Q: What does r²SCAN give for Ca3ZnS4 (P-43m)?
A: The average volume per atom is 27.8 Å³ per atom.

Task: estimate the r²SCAN result for Sr2Pd2Ag15 (R-3m).
Answer: average volume per atom 19.6 Å³ per atom